Simulation summary

| Compound | Functional | d(Ta–N) in the adsorbate [Å] | d(N–H) in the adsorbate [Å] |
|---|---|---|---|
| Ta(HCl)(NH)Cl4/ε-TaN(10-11) (N-terminated surface) | rev-vdW-DF2 | 2.09 | 1.03 |